PbI2 (Fd-3m); DFT (PBE); net spin moment 0.00 μ_B/atom